crystal  symmetry  case  theory  remark  result
(210)-oriented cubic copper(I) nitride surface  -  outermost layer Cu2N, subsurface Cu, from the bulk band edges  HSE06 hybrid DFT  -  valence band maximum below the vacuum level 5.03 eV
Mg2GeSiN4  No. 31  Si vacancy (VSi)  r2SCAN with HSE06 band edges  further charges may be stable  zero-phonon line for electron capture in charge state +1 2.13 eV; d_FC (electron capture, initial charge state +1) 1.22 eV; PL peak position for radiative electron capture by the +1 charge state 0.91 eV; FWHM at 300 K of the luminescence from electron capture by a centre of charge +1 0.69 eV